At the HSE06@PBE level, Al5PSb2As2 (Cm) shows a calculated band gap of 1.4 eV.
According to HSE06+D3(BJ), a 2D form of ScTaO4 (P2/m) (1 monolayer) has a calculated band gap of 5.2 eV.
At the HSE06 level, Cd3ZnSe4 (I-42m) shows a calculated band gap of 1.7 eV.
According to HSE06, the LaO2 (010) surface (C2/m) (8.2-Å-thick slab) has a calculated band gap of 3.8 eV.
According to LDA, a slab cut parallel to the (111) plane of Pt (approximately 9 Å thick, with Co on the outermost Pt sites) has a calculated band gap of 0.0 eV.
According to HSE03, the MgZn4S3Te2 (11-20) surface (R3m) (4.0-Å-thick slab) has a calculated band gap of 3.6 eV.
At the TASK level, Sn4SbP2 (R-3m) shows a calculated band gap of 0.0 eV.
According to HSE06, La2Ni3PtGe4 (P-4m2) has a calculated band gap of 0.0 eV.
According to HSEsol, the RhPt8Al2 (001) surface (C2/m) (17.7-Å-thick slab) has a calculated band gap of 0.0 eV.
According to HSE06, the Y2Cu2O5 (010) surface (C2/m) (3.9-Å-thick slab) has a calculated band gap of 0.5 eV.
According to MS-B86bl, the MoIr2 (010) surface (Cmcm) (14.3-Å-thick slab) has a calculated band gap of 0.0 eV.
At the HSE06 level, the Hf2TiN2 (001) surface (C2/m) (22.5-Å-thick slab) shows a calculated band gap of 0.0 eV.
At the B3PW91 level, HfZrO4 (P4/nbm) shows a calculated band gap of 5.8 eV.
At the HISS+SOC level, the Fr2NiCl6 (110) surface (Fm-3m) (10.9-Å-thick slab) shows a calculated band gap of 2.4 eV.
At the PBEsol level, the (11-20) surface of Cd4S3Te (R3m) (8.5 Å film) shows a calculated band gap of 1.4 eV.
According to r²SCAN+rVV10, the Sn3AsTe2 (001) surface (C2/m) (6.6-Å-thick slab) has a calculated band gap of 0.0 eV.